First-principles data

- PbGe5C2 (space group Pmm2): PET-OMAD-S (machine-learned potential) θ$_D$ from elastic constants 339.3 K
- MgZn3Te4 (space group Amm2): r²SCAN density 4.836 g/cc, average nearest-neighbor distance 2.658 Å, a-axis length 4.403 Å, b 10.62 Å, lattice parameter c 10.73 Å, mean Te-site bond distance (CN = 4) 2.691 Å
- Mg2ZnO3 (space group I4/mmm), at 8 GPa: GGA-PBEsol (remark: without LO-TO splitting) highest phonon wavenumber at q = 0 (without LO–TO splitting) 582 cm⁻¹
- Sr$_2$SeH$_2$ (space group I4/mmm): BEEF-vdW formation energy -1.15 eV atom⁻¹